Computed values

PBE+U predicts that cadmium manganese uranium oxide (Cd2MnUO6) (No. 15) has a cell volume per atom of 14.8 Å³ per atom. r²SCAN predicts that SrLa2Nb2O9 (R32) has a cell volume per atom of 13.0 Å³ per atom.